Computed values

Q: What does LDA give for a two-dimensional structure of Bi₃Se₄ (R3̄m, no. 166) (N = 2 layers)?
A: The cleavage energy is 0.3 J/m2.

Task: estimate the PBEsol result for a (100) slab of yttrium tantalate (YTaO₄) (Pmn2₁, no. 31) (slab thickness = 7.1 Å).
Answer: theoretical energy band gap 3.1 eV
Experimentally, YTaO4 (phase not stated) has an optical gap of 5.1 eV (undoped, absorption and luminescence spectra).

Q: What does PBEsol give for a (010) slab of Sc₆BiSe₃ (P2₁/m, no. 11) (slab thickness = 7.7 Å)?
A: The mean nearest-neighbor separation is 2.687 angstrom, the slab thickness between the outermost nuclei is 6.590 angstrom and the minimum atomic pair distance r_min is 2.560 angstrom.

Q: What does LDA give for a two-dimensional structure of NbSe₂Br₂ (C2/m, no. 12) (N = 2 layers) (remark: doubtful)?
A: The hole effective mass (harmonic mean over directions) is 2.771 m_0.

Task: estimate the N12 result for Se_{B} (site 1 of 4) in Fe₅NiB₆ (Amm2, no. 38) (1-in-18 replacement).
Answer: electronic density of states near the Fermi level (within about 0.4 eV) 0.676 states/eV per atom, spin polarization near the Fermi level -19.72 %, cell spin magnetic moment 7.955 μB and largest local spin magnetic moment μ_spin 0.696 μB

Task: estimate the HSE06 result for a (010) slab of CaSn₂Se₃ (C2/m, no. 12) (slab thickness = 12.7 Å).
Answer: theoretical energy band gap 0.9 eV

Q: What does HSE12 give for a (100) slab of UCu₂Ge₂ (I4/mmm, no. 139) (slab thickness = 4.0 Å) (remark: doubtful: it includes the strain energy of another functional's geometry)?
A: The surface energy σ is 1.5 J/m2.

Task: estimate the HSE06 result for a (112̄0) slab of CaAuAs (P6₃mc, no. 186) (slab thickness = 6.6 Å).
Answer: theoretical energy band gap 1.9 eV

Q: What does r2SCAN+rVV10+SOC give for Teᵢ⁰ in CdZn₃S₃Te (Cm, no. 8) (32-atom supercell, referenced to the pure elements) (remark: doubtful: it includes the strain energy of another functional's geometry)?
A: The formation energy E_f is 1.9 eV.

Q: What does r2SCAN give for Tiᵢ⁰ in HfTiSi (Pnma, no. 62) (24-atom supercell, referenced to the pure elements)?
A: The formation energy E_f is 4.7 eV.

Q: What does HSE06 give for V_{F}⁰ in manganese(II) fluorosulfate (MnS₂O₆F₂) (P3̄, no. 147) (33-atom supercell, referenced to the pure elements) (remark: doubtful: it includes the strain energy of another functional's geometry)?
A: The formation energy E_f is 3.9 eV.

Task: estimate the r2SCAN+rVV10 result for MgRuNiGa (F4̄3m, no. 216).
Answer: formation enthalpy -0.3 eV atom⁻¹